{"compound": "monoclinic La2Ti3O9 (3 1 -1)", "space_group": "C2/m", "method": "band alignment in G0W0 (on r²SCAN's bands)", "remark": "from the mean of two faces 1.8 eV apart; a learned potential puts a cut that couldn't be used 0.09 J/m² lower; the crystal distorts in a learned potential", "G0W0 ionization potential [eV]": 6.50, "electron affinity from one-shot GW [eV]": 2.71, "one-shot GW hole barrier ΔE_v from TiO2 (rutile) [eV]": -1.68, "lower of the G0W0 electron and hole injection barriers from rutile TiO2 [eV]": -1.68, "G₀W₀ CBM of the lowest-energy facet referenced to the CBM of rutile TiO2 [eV]": 2.08}
{"compound": "triclinic Y17InIr6O36", "space_group": "P1", "method": "r²SCANh", "formation energy from the elements [eV atom⁻¹]": -3.00}
{"compound": "orthorhombic ZrNi5B2", "space_group": "Immm", "method": "r2SCAN", "bulk modulus B [GPa]": 238}
{"compound": "tetragonal COF2", "space_group": "P-421m", "method": "r²SCAN+rVV10", "formation energy from the elements [eV atom⁻¹]": -1.64}
{"compound": "triclinic AuSeO3", "space_group": "P-1", "method": "DD-r²SCANH with spin-orbit coupling", "calculated energy gap [eV]": 2.74}
{"compound": "rhombohedral ordered Mg0.5Cd0.5Te", "space_group": "R3m", "method": "r²SCAN+rVV10", "total magnetic moment per atom [μB per atom]": 0.00}
{"compound": "monoclinic Sm3Pd7Ga4 (1 1 2)", "space_group": "C2/m", "method": "r2SCAN", "remark": "on (112), next to Pd and Sm", "r2SCAN E_act for CH4_ads dissociation [eV]": 1.38, "E_a(CH4(g) dissociative adsorption, r2SCAN) [eV]": 1.093, "transition-state (TS) energy for CH4 splitting at the r2SCAN level [eV]": 1.09}
{"compound": "monoclinic Bi4Mn3ScO12", "space_group": "C2", "method": "HSE06", "calculated minimum direct band gap [eV]": 2.71, "mass per unit volume [g/cm3]": 8.02, "E_compound − E_competing phases [meV atom⁻¹]": 47}